Relaxed structures from a DFT study of these cases:
- an As vacancy with added F near the interface of Al2O3 on In-terminated InAs(001)
- an As vacancy near the interface of Al2O3 on In-terminated InAs(001)

They can include metastable forms and reference structures, such as a clean host or a free molecule. Learned potentials proposed many of the starting structures, and made any amorphous part.

A periodic cell (Al62As39FH2In48O104, charge +1, net moment 1 μB), relaxed in HSE06:
256
Lattice="12.2171 0 0 0 12.2171 0 -0.1269 -0.2775 28.9809" pbc="T T T"
In 2.67 0.199 0.303
In 6.325 8.768 0.496
In 11.972 9.05 0.528
In 6.151 3.063 0.601
In 8.973 6.161 0.598
In 9.288 11.816 0.65
As 1.396 4.242 1.435
As 4.458 7.36 1.658
As 4.412 1.519 1.837
As 1.473 10.616 1.799
As 10.755 1.391 1.871
As 7.434 10.62 2
As 7.546 4.617 2.143
As 10.65 7.46 2.111
In 3.043 9.022 3.23
In 2.893 3.06 3.307
In 0.112 5.857 3.253
In 5.925 -0.012 3.419
In 9.181 2.985 3.372
In 9.075 9.085 3.441
In 0.042 12.133 3.44
In 5.923 6.092 3.505
As 1.524 7.512 4.82
As 1.514 1.49 4.937
As 7.588 1.461 4.872
As 4.425 4.497 4.947
As 10.726 4.495 4.899
As 4.478 10.567 4.889
As 10.653 10.621 4.914
As 7.54 7.592 4.967
In 6.062 2.994 6.398
In 9.142 6.047 6.394
In -0.026 9.048 6.373
In 3.009 12.141 6.433
In 9.093 12.134 6.417
In -0.023 2.991 6.455
In 3.005 6.09 6.478
In 6.061 9.134 6.469
As 10.637 1.455 7.925
As 7.589 4.534 7.933
As 1.479 10.598 7.942
As 4.567 1.447 7.956
As 1.475 4.545 7.986
As 4.589 7.576 7.999
As 10.622 7.606 7.972
As 7.581 10.65 8.011
In 12.151 -0.069 9.43
In 3.075 3.041 9.443
In 9.107 2.974 9.413
In 6.098 6.03 9.542
In 12.172 6.099 9.48
In 3.095 9.16 9.47
In 6.05 -0.065 9.552
In 9.094 9.126 9.56
As 1.566 1.426 10.936
As 1.588 7.591 10.929
As 7.537 1.582 11.014
As 10.596 4.516 10.974
As 4.525 4.53 11.086
As 7.583 7.562 11.116
As 4.511 10.679 11.124
As 10.626 10.747 11.056
In 0.269 3.252 12.204
In 0.159 9.251 12.352
In 8.941 0.006 12.521
In 3.02 6.124 12.607
In 9.192 6.059 12.618
In 5.926 9.008 12.644
In 3.094 0.13 12.69
In 5.977 2.962 12.656
As 11.082 7.5 13.727
As 7.615 10.556 13.986
As 1.294 10.938 14.02
F 9.651 1.437 14.088
As 1.571 4.402 14.128
As 7.544 4.537 14.128
As 4.456 7.514 14.304
As 4.753 1.338 14.377
In 9.346 8.905 15.044
H 8.318 7.475 15.353
In 2.917 9.495 15.391
In 0.094 6.014 15.529
In 8.674 2.691 15.57
In 3.427 3.225 15.633
In 11.798 11.851 16.048
In 6.222 5.851 16.075
In 6.395 11.524 16.093
O 10.926 9.809 16.244
O 7.336 1.304 16.306
O 4.686 10.057 16.396
O 4.226 4.999 16.588
O 10.76 5.735 16.717
O 1.611 6.645 16.944
O 6.441 7.761 16.926
O 1.474 -0.043 17.203
O 7.992 10.3 17.252
O 2.508 2.609 17.417
O 7.87 5.275 17.381
Al 5.002 8.635 17.41
O 1.804 9.463 17.417
O 9.402 2.998 17.506
Al 9.373 6.249 17.519
O 11.648 1.422 17.637
Al 3.151 5.936 17.668
O 9.287 8.033 17.699
Al 10.621 9.208 17.838
Al 1.149 1.524 17.943
Al 7.594 8.663 17.986
Al 7.259 1.368 18.061
Al 1.22 7.957 18.076
O 6.097 0.046 18.222
O 3.927 7.476 18.188
Al 1.958 10.966 18.353
Al 8.403 3.99 18.607
Al 8.671 11.177 18.625
O 8.758 0.686 18.66
Al 10.392 2.038 18.744
O 5.899 9.501 18.677
O 10.404 10.724 18.735
O 6.929 2.927 18.805
O 11.829 8.347 18.767
O 2.559 4.862 19.009
O 3.508 11.133 18.993
Al 2.902 3.123 19.099
Al 5.179 11.098 19.116
O 9.438 5.572 19.24
O 5.499 5.105 19.455
O 7.466 7.608 19.491
O 1.647 1.97 19.642
O 11.684 3.334 19.645
O 1.845 7.4 19.586
O 0.83 11.403 19.783
O 8.085 10.077 19.887
O 9.331 3.162 20.04
O 4.296 2.599 20.086
Al 5.839 3.542 20.085
Al 6.195 6.498 20.083
Al 11.261 11.465 20.091
Al 10.761 4.725 20.238
O 12.068 5.968 20.166
O 10.757 0.926 20.284
Al 3.443 7.796 20.264
Al 1.652 5.68 20.394
Al 6.537 9.083 20.429
Al 11.591 7.666 20.462
O 5.186 7.844 20.558
Al 8.877 6.596 20.724
O 9.852 8.063 20.837
O 5.603 10.669 20.845
Al 0.523 2.688 20.958
O 2.987 9.295 21.192
Al 1.636 -0.168 21.3
Al 9.946 2.128 21.365
O 7.338 6.066 21.357
O 3.051 6.399 21.358
Al 8.967 9.673 21.411
O 10.621 10.488 21.445
O 1.447 4.178 21.49
O 3.381 -0.04 21.567
Al 4.228 1.564 21.621
O 6.698 3.53 21.622
O 5.943 1.011 21.655
O 9.985 5.46 21.691
O 0.219 8.137 21.894
O 0.975 1.261 22.02
O 7.395 8.783 22.045
Al 4.078 10.49 21.977
O 11.299 2.769 22.29
O 0.87 10.822 22.33
O 8.298 11.165 22.284
Al 6.589 11.676 22.297
Al 1.613 9.187 22.351
O 8.743 1.65 22.496
Al 7.009 2.116 22.647
Al 7.005 5.111 22.786
O 3.831 2.615 22.911
O 5.195 5.126 22.947
Al 3.94 6.378 22.859
Al 11.46 10.742 23.009
O 4.782 7.841 23.247
O 5.38 10.83 23.208
Al 1.319 4.557 23.255
O 10.857 0.182 23.431
O -0.045 5.617 23.401
Al 8.958 0.115 23.504
Al -0.019 1.572 23.483
O 8.463 4.39 23.511
Al 10.26 5.223 23.496
Al 6.488 8.101 23.466
O 3.028 10.352 23.577
Al -0.052 7.466 23.733
O 7.12 0.511 23.816
O 1.741 8.194 23.766
Al 4.729 3.701 23.884
O 2.72 5.514 23.947
O 7.157 6.563 24.052
O 11.49 9.375 24.098
O 6.321 2.847 24.176
O 0.932 3.089 24.167
O 10.335 6.878 24.222
Al 4.264 11.266 24.449
O 4.503 0.645 25.037
O 6.549 9.043 25.028
Al 2.645 9.141 24.986
O 8.917 11.278 24.979
O 0.684 0.832 25.133
Al 8.335 3.633 25.107
O 10.096 4.132 25.199
Al 6.466 1.261 25.349
O 4.465 4.54 25.496
Al 3.304 5.922 25.628
O 0.292 7.516 25.615
Al 7.456 10.436 25.592
O 3.52 7.716 25.738
Al 1.279 2.422 25.767
Al 7.282 6.394 25.839
Al 11.963 9.29 25.834
O 4.179 10.125 25.791
O 8.167 2.001 25.859
O 1.416 10.121 25.941
Al 10.425 6.945 25.974
O 7.242 4.605 26.165
Al 5.145 8.405 26.205
O 6.428 11.719 26.255
O 11.381 10.944 26.365
Al 0.698 11.761 26.361
O 8.739 7.079 26.521
Al 4.073 1.38 26.584
O 2.753 2.391 26.583
O 5.825 6.867 26.637
Al 9.699 11.133 26.594
O 5.605 2.249 26.677
Al 5.619 4.047 26.735
Al 10.92 4.027 26.739
O 10.686 8.488 26.849
O 0.189 3.116 26.932
O 2.241 5.657 27.017
O 11.366 5.717 26.973
O 8.394 9.958 26.987
Al 0.713 6.612 27.107
Al 5.067 10.967 27.115
Al 8.717 1.802 27.575
O 4.003 -0.02 27.72
O 9.466 0.207 27.713
O 10.077 2.9 27.818
Al 9.109 8.56 27.766
O 5.45 9.396 27.75
O 0.965 0.369 27.936
H 9.195 5.024 28.159
O 4.974 4.268 28.366
O 0.9 7.614 28.468
In 11.94 2.076 28.735
O 7.539 1.722 28.81
O 10.071 9.76 28.934
In 3.149 5.233 28.963
O 8.047 7.756 28.97

A periodic cell (Al62As39FH2In48O104), relaxed in HSE06:
256
Lattice="12.2171 0 0 0 12.2171 0 -0.1269 -0.2775 28.9809" pbc="T T T"
O 8.164 8.019 0.01
In 2.68 0.223 0.319
In 6.31 8.794 0.478
In 11.912 9.18 0.458
In 6.172 3.055 0.605
In 8.983 6.164 0.661
In 9.194 11.932 0.696
As 1.378 4.279 1.429
As 4.44 7.391 1.645
As 4.405 1.556 1.848
As 1.441 10.66 1.8
As 10.741 1.44 1.908
As 7.405 10.637 2.009
As 10.649 7.572 2.087
As 7.521 4.637 2.164
In 0.098 5.935 3.239
In 3.014 9.057 3.225
In 2.867 3.102 3.317
In 5.917 0.028 3.442
In 9.171 3.037 3.418
In 5.896 6.138 3.51
In 9.061 9.143 3.479
In 0.028 12.172 3.47
As 1.505 7.559 4.824
As 7.566 1.515 4.898
As 4.393 4.547 4.947
As 10.718 4.569 4.9
As 4.451 10.607 4.88
As 10.626 10.686 4.947
As 1.495 1.537 4.958
As 7.506 7.645 4.97
In 6.017 3.05 6.421
In 9.118 6.112 6.403
In 12.164 9.088 6.387
In 3.008 -0.031 6.451
In 9.091 0.007 6.47
In 12.149 3.028 6.482
In 2.971 6.129 6.495
In 6.033 9.196 6.487
As 7.532 4.627 7.919
As 1.467 10.634 7.926
As 4.54 1.5 7.985
As 10.604 1.534 8.002
As 1.437 4.592 7.991
As 4.539 7.643 8.005
As 10.594 7.657 7.978
As 7.544 10.73 8.014
In 12.172 -0.052 9.456
In 2.985 3.056 9.475
In 9.024 3.112 9.459
In 12.106 6.106 9.504
In 3.04 9.2 9.506
In 6.073 0.044 9.604
In 6.062 6.129 9.557
In 9.084 9.225 9.55
As 1.504 7.624 10.939
As 1.434 1.539 10.975
As 4.514 4.545 11.041
As 10.575 4.575 11.009
As 7.655 1.565 11.083
As 7.545 7.71 11.107
As 4.477 10.762 11.112
As 10.623 10.773 11.067
In 0.051 9.227 12.41
In 11.717 2.638 12.473
In 2.868 6.01 12.517
In 9.191 6.211 12.54
In 2.93 0.122 12.606
In 6.037 2.997 12.558
In 9.633 0.517 12.697
In 6.025 9.269 12.679
As 1.306 4.274 13.925
As 10.9 7.638 13.918
As 7.724 11.058 13.866
As 7.501 4.689 14.012
As 4.278 7.658 14.047
As 1.215 10.947 14.066
As 4.523 1.55 14.237
F 10.451 0.438 15.012
In 9.177 9.268 15.066
H 7.913 8.025 15.211
In -0.005 5.911 15.446
In 2.807 9.491 15.445
In 5.797 6.054 15.541
In 6.271 0.11 15.643
In 3.145 3.354 15.56
In 8.655 3.466 15.964
In 11.888 11.742 16.195
O 7.398 1.776 16.327
O 10.973 9.857 16.262
O 10.572 5.185 16.408
O 4.533 9.882 16.417
O 4.027 5.088 16.461
O 6.344 7.508 16.944
O 1.454 6.615 16.952
O 1.59 -0.088 17.208
O 2.521 2.594 17.425
O 7.998 4.938 17.425
Al 5.006 8.561 17.421
O 8.529 9.872 17.402
Al 9.484 5.913 17.515
O 9.378 7.643 17.486
O 1.713 9.439 17.473
Al 3.025 5.955 17.645
O 11.736 1.242 17.677
O 9.526 2.918 17.766
Al 7.692 8.32 17.799
Al 10.419 9.146 17.777
O 6.202 0.028 17.947
Al 7.393 1.362 18.032
Al 1.238 1.456 17.981
Al 1.084 7.938 18.083
O 3.86 7.454 18.217
Al 2.043 10.915 18.383
O 6.074 9.46 18.535
O 8.83 0.563 18.612
O 11.68 8.245 18.726
Al 8.79 11.062 18.675
Al 10.536 1.917 18.822
O 10.53 10.663 18.783
Al 8.485 3.858 18.867
O 3.625 11.097 18.938
Al 5.311 11.058 18.895
O 7.033 2.788 19.001
O 2.55 4.844 19.003
Al 2.949 3.116 19.101
O 9.52 5.474 19.3
O 7.565 7.548 19.44
O 5.55 5.043 19.478
O 1.779 7.38 19.576
O 1.719 1.939 19.67
O 11.732 3.242 19.678
O 0.921 11.394 19.8
Al 6.239 6.471 20.035
O 8.131 10.145 20.003
O 4.333 2.568 20.092
Al 5.877 3.496 20.14
Al 11.348 11.38 20.135
O 12.068 5.893 20.21
Al 3.458 7.766 20.163
O 10.801 0.843 20.349
O 9.4 3.148 20.291
Al 6.621 9.085 20.33
Al 10.786 4.612 20.363
Al 1.656 5.664 20.399
O 5.235 7.848 20.439
Al 11.596 7.617 20.453
Al 8.921 6.558 20.737
O 5.658 10.664 20.711
O 9.869 8.032 20.867
Al 0.6 2.653 20.996
O 3.008 9.266 21.117
Al 1.689 -0.184 21.328
O 7.364 6.033 21.333
O 3.091 6.388 21.304
O 3.433 -0.065 21.536
Al 10.013 2.015 21.492
O 1.478 4.166 21.517
Al 9.002 9.641 21.473
O 10.659 10.446 21.483
Al 4.291 1.521 21.613
O 6.016 0.976 21.677
O 6.722 3.502 21.687
O 10.006 5.453 21.753
Al 4.147 10.462 21.833
O 0.247 8.118 21.873
O 7.402 8.749 22.006
O 1.047 1.241 22.065
O 11.372 2.734 22.337
Al 1.667 9.168 22.329
O 0.896 10.802 22.323
Al 6.668 11.63 22.294
O 8.366 11.09 22.427
O 8.79 1.592 22.625
Al 7.055 2.076 22.694
Al 7.023 5.099 22.778
Al 3.96 6.359 22.821
O 3.875 2.572 22.898
O 5.21 5.103 22.951
Al 11.496 10.731 23.027
O 5.395 10.79 23.113
O 4.803 7.82 23.189
Al 1.329 4.557 23.278
O -0.037 5.61 23.438
Al 6.501 8.105 23.435
O 10.912 0.166 23.467
Al 0.047 1.55 23.529
O 8.463 4.38 23.543
Al 10.259 5.222 23.538
O 3.054 10.296 23.499
Al 9.002 0.051 23.654
Al -0.047 7.476 23.717
O 1.742 8.173 23.757
O 7.136 0.431 23.875
Al 4.755 3.668 23.875
O 2.739 5.518 23.929
O 7.165 6.561 24.033
O 11.511 9.359 24.096
O 6.331 2.794 24.206
O 0.979 3.09 24.202
O 10.329 6.886 24.217
Al 4.279 11.231 24.36
Al 2.665 9.135 24.95
O 4.486 0.595 25.018
O 6.563 9.063 24.992
Al 8.344 3.612 25.128
O 9.002 11.232 25.132
O 0.728 0.837 25.164
O 10.102 4.14 25.225
Al 6.478 1.221 25.374
O 4.465 4.516 25.487
Al 3.321 5.92 25.613
O 0.261 7.523 25.62
Al 7.482 10.453 25.609
O 3.54 7.709 25.7
O 4.198 10.111 25.726
Al 1.3 2.432 25.809
Al 7.275 6.359 25.812
Al 11.977 9.301 25.826
O 8.175 1.983 25.873
O 1.445 10.124 25.904
Al 10.445 6.95 25.959
O 7.23 4.578 26.168
Al 5.16 8.408 26.166
O 6.424 11.719 26.28
O 11.426 10.929 26.413
Al 0.724 11.755 26.38
O 8.742 7.007 26.521
Al 4.065 1.341 26.563
O 2.78 2.398 26.612
O 5.837 6.872 26.61
O 5.599 2.207 26.686
Al 5.609 4.004 26.728
Al 10.928 4.038 26.765
O 10.598 8.538 26.778
Al 9.755 10.917 26.873
O 0.203 3.134 26.96
O 2.255 5.691 27.019
O 11.377 5.733 26.988
Al 0.722 6.639 27.11
O 8.251 9.882 27.053
Al 5.042 10.95 27.079
Al 8.734 1.767 27.572
O 3.974 -0.052 27.702
O 9.459 0.18 27.744
Al 9.012 8.465 27.7
O 5.396 9.379 27.731
O 10.08 2.886 27.813
O 0.977 0.388 27.949
H 9.272 5.031 28.236
O 4.988 4.255 28.361
O 0.84 7.738 28.4
O 10.061 9.946 28.733
O 7.567 1.692 28.835
In 11.934 2.073 28.754
In 3.174 5.22 28.966

A periodic cell (Al62As39FH2In48O104), relaxed in HSE06:
256
Lattice="12.2171 0 0 0 12.2171 0 -0.1269 -0.2775 28.9809" pbc="T T T"
O 8.171 8.052 0.018
In 2.685 0.223 0.314
In 6.317 8.781 0.518
In 11.974 9.068 0.509
In 6.145 3.075 0.57
In 8.96 6.164 0.596
In 9.274 11.855 0.685
As 1.393 4.265 1.413
As 4.436 7.374 1.647
As 4.412 1.544 1.838
As 1.464 10.635 1.788
As 10.759 1.416 1.884
As 7.42 10.638 2.01
As 7.524 4.624 2.133
As 10.646 7.472 2.088
In 0.084 5.856 3.243
In 3.013 9.027 3.218
In 2.867 3.069 3.296
In 5.903 -0.001 3.426
In 9.155 2.988 3.363
In 9.061 9.085 3.427
In 0.023 12.133 3.441
In 5.892 6.098 3.488
As 1.497 7.508 4.799
As 1.49 1.495 4.926
As 7.558 1.475 4.87
As 4.39 4.509 4.927
As 10.7 4.49 4.886
As 7.506 7.598 4.942
As 4.447 10.567 4.873
As 10.628 10.62 4.901
In 6.014 3.005 6.386
In 9.096 6.037 6.361
In 12.154 9.031 6.355
In 2.972 12.131 6.42
In 9.058 12.129 6.401
In 12.152 2.973 6.455
In 2.959 6.08 6.468
In 6.02 9.128 6.457
As 10.588 1.436 7.916
As 4.512 1.459 7.926
As 7.528 4.557 7.909
As 10.576 7.578 7.927
As 1.443 10.575 7.91
As 1.429 4.54 7.971
As 4.536 7.571 7.981
As 7.538 10.645 7.985
In 3.002 3.02 9.442
In 9.045 2.989 9.374
In 12.1 12.097 9.409
In 5.997 -0.05 9.505
In 6.044 6.05 9.546
In 12.096 6.068 9.466
In 3.033 9.132 9.467
In 9.042 9.08 9.508
As 1.464 1.419 10.879
As 10.531 4.494 10.927
As 1.482 7.582 10.901
As 7.526 1.541 10.968
As 10.6 10.626 11.001
As 4.504 4.485 11.059
As 7.517 7.601 11.12
As 4.48 10.682 11.062
In 12.104 2.923 12.296
In 9.05 0.006 12.43
In 0.093 9.187 12.446
In 2.895 6.037 12.497
In 9.118 6.029 12.547
In 2.888 -0.022 12.571
In 5.995 2.914 12.614
In 5.996 9.2 12.677
F 10.564 1.538 12.983
As 10.942 7.422 13.766
As 1.435 4.314 13.985
As 4.207 7.722 14.049
As 7.469 4.542 14.107
As 7.572 10.827 14.143
As 1.106 10.999 14.057
As 4.476 1.414 14.214
H 7.813 7.67 14.887
In 9.16 8.864 15.007
In 0.027 5.894 15.483
In 5.803 6.173 15.483
In 2.735 9.635 15.464
In 3.304 3.336 15.576
In 10.989 11.896 15.809
In 5.804 12.009 15.884
In 8.433 3.12 16.08
O 10.837 9.632 16.094
O 4.611 10.044 16.3
O 4.062 5.15 16.403
O 7.118 1.542 16.464
O 10.763 5.177 16.596
O 1.467 6.64 16.931
O 6.275 7.634 16.897
O 9.256 7.568 17.349
O 1.58 9.467 17.343
O 8.104 4.748 17.441
O 8.508 9.81 17.416
O 2.364 -0.052 17.491
O 2.76 2.698 17.461
Al 9.51 5.849 17.524
Al 4.951 8.724 17.46
O -0.076 1.371 17.614
Al 3.056 6.009 17.596
Al 10.333 9.125 17.681
O 9.604 2.683 17.81
Al 7.633 8.305 17.83
Al 1.612 1.398 17.961
Al 1.006 7.965 18.024
O 5.62 0.09 18.097
O 3.85 7.508 18.148
Al 7.006 1.227 18.196
Al 2.113 10.773 18.418
O 6.147 9.508 18.547
Al 11.02 2.111 18.689
O 11.586 8.238 18.674
O 10.494 10.702 18.675
Al 8.721 10.968 18.713
O 8.281 0.345 18.861
Al 8.565 3.697 18.881
O 7.017 2.783 19.036
O 2.57 4.962 18.997
O 3.65 10.119 18.961
Al 3.03 3.253 19.138
Al 5.179 10.934 19.075
O 9.556 5.548 19.309
O 7.549 7.51 19.445
O 5.519 5.066 19.477
O 1.736 7.565 19.557
O 1.824 2.048 19.684
O 11.825 3.38 19.699
O 0.958 11.345 19.794
O 8.153 10.021 20.04
Al 11.349 11.424 20.007
O 10.848 0.925 20.142
O 4.372 2.635 20.139
Al 6.199 6.483 20.063
Al 3.441 7.99 20.071
Al 5.907 3.55 20.172
O 12.102 5.962 20.23
O 9.442 3.313 20.368
Al 10.794 4.701 20.397
Al 1.684 5.781 20.387
Al 11.571 7.658 20.433
O 5.225 7.896 20.418
Al 6.649 9.061 20.386
Al 8.9 6.584 20.724
O 5.654 10.637 20.813
O 9.861 8.06 20.888
Al 0.704 2.72 20.998
O 3.087 6.537 21.254
O 3.003 9.294 21.284
Al 1.707 12.008 21.331
O 3.471 -0.086 21.428
Al 10.062 2.036 21.372
O 7.343 6.072 21.358
O 10.683 10.523 21.419
O 1.533 4.254 21.527
Al 9.033 9.638 21.499
Al 4.299 1.54 21.603
O 6.023 1.004 21.666
O 6.741 3.547 21.715
O 10.022 5.548 21.785
O 0.183 8.131 21.901
O 1.107 1.249 22.043
Al 4.143 10.445 22.014
O 7.42 8.748 22.066
O 11.425 2.717 22.269
Al 1.586 9.145 22.312
Al 6.675 11.659 22.265
O 0.919 10.809 22.362
O 8.371 11.112 22.404
O 8.827 1.612 22.506
Al 7.087 2.105 22.682
Al 7.025 5.133 22.799
Al 3.959 6.441 22.765
O 3.906 2.568 22.92
O 5.193 5.159 22.917
Al 11.497 10.762 22.995
O 4.811 7.893 23.188
O 5.459 10.854 23.204
Al 1.339 4.622 23.28
O 10.925 0.198 23.437
Al 0.077 1.575 23.488
O -0.044 5.645 23.474
Al 6.509 8.12 23.473
Al 9.015 0.12 23.559
O 8.482 4.435 23.557
Al 10.243 5.285 23.562
O 3.106 10.443 23.616
O 7.179 0.54 23.847
Al -0.07 7.504 23.753
O 1.725 8.264 23.787
Al 4.774 3.713 23.853
O 2.745 5.606 23.901
O 7.147 6.578 24.082
O 11.478 9.414 24.113
O 6.373 2.876 24.212
O 1.005 3.125 24.174
O 10.333 6.937 24.273
Al 4.369 11.306 24.47
O 6.576 9.07 25.042
Al 2.672 9.219 24.966
O 8.969 11.314 25.045
O 4.57 0.69 25.06
O 0.732 0.871 25.149
Al 8.334 3.669 25.142
O 10.096 4.183 25.25
Al 6.501 1.294 25.373
O 4.476 4.567 25.463
Al 3.343 5.985 25.579
O 0.289 7.56 25.636
Al 7.493 10.465 25.606
O 3.551 7.78 25.704
Al 1.316 2.468 25.784
Al 11.979 9.332 25.843
O 4.231 10.172 25.816
O 8.193 2.039 25.903
Al 7.288 6.43 25.865
O 1.438 10.163 25.947
Al 10.443 6.986 26.02
O 7.244 4.644 26.199
Al 5.163 8.455 26.218
O 6.465 11.747 26.278
O 11.413 10.978 26.404
Al 0.727 11.798 26.374
Al 4.106 1.411 26.603
O 2.782 2.418 26.615
O 8.749 7.113 26.557
O 5.634 2.286 26.715
Al 5.612 4.085 26.726
O 5.822 6.905 26.653
Al 9.729 11.138 26.662
Al 10.937 4.064 26.773
O 0.209 3.151 26.938
O 10.699 8.534 26.888
O 2.275 5.706 26.975
O 11.389 5.755 27.01
O 8.395 9.98 27.022
Al 0.743 6.646 27.105
Al 5.106 11.002 27.148
Al 8.747 1.826 27.609
O 4.035 0.013 27.741
O 9.494 0.233 27.753
Al 9.107 8.585 27.8
O 5.467 9.425 27.779
O 10.107 2.928 27.857
O 0.988 0.406 27.95
H 9.176 5.04 28.148
O 4.966 4.303 28.358
O 0.934 7.628 28.482
O 7.566 1.727 28.845
In 11.968 2.108 28.756
In 3.144 5.266 28.934
O 10.067 9.8 28.954
